Simulation summary

ordered Zr<sub>0.25</sub>Ti<sub>0.75</sub>N in Pm-3m, no. 221, neutral titanium-on-zirconium antisite defect, vs. pure elements, 32 atoms/cell by PET-MAD-S 1.6 (machine-learned potential) -> formation energy -0.50 eV
Ga2AlInAs2BiSb in Pm, neutral Sb vacancy, 32-atom cell, from the pure elements by DFT (PBE) (remark: doubtful: it includes the strain energy of another functional's geometry) -> formation energy 1.42 eV
MgCdSeS in Cm, no. 8 by r2SCAN meta-GGA -> static dielectric constant 7.8
HfPtS<sub>4</sub> in P2/m, no. 10, isolated sheet, 2 ML by PBE+D3(BJ) (remark: doubtful: the cells may differ in a second way, such as a distortion that only some of them made, so their differences needn't come from the stated change) -> electron affinity 5.15 eV
rhombohedral ZnIn2S4 in R3m, neutral In-on-Zn antisite, 28-atom cell, from the pure elements by DFT-LDA (remark: doubtful: it includes the strain energy of another functional's geometry) -> formation energy -0.14 eV
elemental selenium (Se) in P3<sub>1</sub>21, no. 152, neutral vacancy, supercell of 27 atoms by PBE+D3(BJ) (remark: doubtful: the moment doesn't fit the electron count, so bands are partly filled on this k-mesh) -> net spin moment of the cell 0.523 μB, largest spin moment on one atom 0.071 μB
Y<sub>2</sub>ScAlO<sub>6</sub>, (11-20) thin film, ca. 8 Å thick by DFT (PBEsol) -> lattice constant a 5.370 Å, lattice constant b 7.661 Å, mean distance to the nearest neighbour 1.965 Å, height between the outermost atoms 7.147 Å
AlBP<sub>2</sub> in Pmc2<sub>1</sub>, no. 26 by SCAN -> mean electron effective mass 0.36 m_e
Os<sub>2</sub>P<sub>2</sub>NCl in Pc, no. 7 by SevenNet-l3i5+D3(BJ) (machine-learned potential) -> formation energy 0.05 eV/atom
ordered Mg<sub>0.25</sub>Cd<sub>0.75</sub>O in P-43m, no. 215, neutral cadmium self-interstitial, vs. pure elements, 32 atoms/cell by DFT (PBE) (remark: doubtful: it includes the strain energy of another functional's geometry) -> formation energy 2.73 eV
I-Cu2WS4 in I-42m by DFT-LDA -> formation energy -0.51 eV/atom
InSbTe3 in R3m, sheet, 2 layers by PBE+D3(BJ) -> mean distance to the nearest neighbour 2.980 Å, height between the outermost atoms 16.94 Å, mean spacing of the layers 9.820 Å
ordered Ge<sub>0.375</sub>Si<sub>0.625</sub> in P1, no. 1, boron-for-silicon substitution (site 5 of 5), 1 of 20 replaced by PET-OMAD-S (machine-learned potential) -> substitution energy 0.27 eV
SrPbCl<sub>4</sub> in R-3m, no. 166, (11-20) slab, 10.0 Å thin film by PBE0@PBE -> electron affinity 2.09 eV
molybdenite (molybdenum(IV) sulfide) in P6<sub>3</sub>/mmc, no. 194, neutral molybdenum-on-sulfur antisite defect, supercell of 24 atoms by vdW-DF-cx -> largest spin moment on one atom 1.838 μB
Ga<sub>2</sub>Al<sub>2</sub>PAs<sub>3</sub> in R3m, no. 160, germanium-for-gallium substitution (next to 3 As and 1 P), 1 of 8 replaced by DFT-LDA -> lattice constant a 3.951 Å, lattice constant c 38.45 Å, mean distance from the doped site to its 4 nearest neighbours 2.435 Å, change in volume per atom 0.613 %
NdRh2Si2 in I4/mmm, neutral Nd-on-Rh antisite, 25-atom cell by DFT (PBEsol) -> mean outward shift of the defect site's first shell of neighbours 0.292 Å, largest shift of a host atom 0.298 Å
TiSnS<sub>3</sub>Se in P3m1, no. 156, antimony-for-selenium substitution, 1 of 4 replaced by PBE+D3(BJ) -> lattice constant a 3.555 Å, lattice constant c 11.87 Å, mean distance from the doped site to its 3 nearest neighbours 2.887 Å, change in volume per atom 1.349 %
ordered Sc<sub>0.5</sub>In<sub>0.5</sub>N in R-3m, no. 166, (11-20) slab, 6.5 Å thin film by DFT-LDA (remark: doubtful: the gap is so narrow that the bands may be crossed or inverted) -> calculated band gap 0.04 eV
CuSn<sub>4</sub> in Ccce, no. 68 by MS2 -> density of states within about 0.2 eV of the Fermi level 0.413 states/eV per atom
niobium diarsenide (NbAs<sub>2</sub>) in C2/m, no. 12 by revPBE (remark: doubtful: it includes the strain energy of another functional's geometry) -> formation energy -0.44 eV/atom
ordered Hf<sub>0.5</sub>Zr<sub>0.5</sub> in P-6m2, no. 187 by DFT (PBEsol) -> formation energy 0.00 eV/atom
Cd<sub>2</sub>Zn<sub>2</sub>S<sub>3</sub>Se in P3m1, no. 156 by vdW-DF-cx -> calculated widest gap near the Fermi level 0.983 eV, calculated gap between filled and empty levels 0.983 eV
rutile vanadium(IV) oxide in P4<sub>2</sub>/mnm, no. 136, fluorine-for-oxygen substitution, dopant: F, 12.5% by r2SCAN meta-GGA -> density of states within about 0.4 eV of the Fermi level 0.357 states/eV per atom, spin polarisation near the Fermi level 99.91 %, net spin moment of the cell 5 μB, largest spin moment on one atom 1.150 μB